[r2SCAN meta-GGA] BaEu2PdO5 (space group P4/mbm): average Bader charge of Ba = 1.55 e, average Bader charge of Eu = 1.99 e, average Bader charge of Pd = 0.78 e, average Bader charge of O = -1.26 e
[r2SCAN meta-GGA] L10 manganese aluminum: average Bader charge of Mn = -0.51 e, average Bader charge of Al = 0.51 e
[r2SCAN+rVV10] WMoTe2Se2 (space group P3m1): average Bader charge of W = 0.95 e, average Bader charge of Mo = 0.86 e, average Bader charge of Te = -0.32 e, average Bader charge of Se = -0.58 e
[r2SCAN meta-GGA] Rb2K5Au3O2 (space group I4/mmm): average Bader charge of Rb = 0.78 e, average Bader charge of K = 0.78 e, average Bader charge of Au = -0.83 e, average Bader charge of O = -1.48 e